First-principles data

- Zn2AlO6As in Pmn2_1, orthorhombic: r²SCAN+rVV10 E_f -2.0 eV per atom